Computed values

Within LAK on r2SCAN geometries, an O atom (bonded to 1 Ga and 2 Zn; 3.16 Å from the defect) at interstitial H (charge +1; as a hydroxyl; nearest metals Zn at 2.4 Å, Zn at 2.4 Å, In at 2.6 Å, Zn at 2.7 Å and In at 2.9 Å) in amorphous InGaZnO4 (cooled at 3 K/ps) (remark: such values missed their lab check; a learned potential made the glass) is found to have a ¹⁷O C_Q of 5.14 MHz.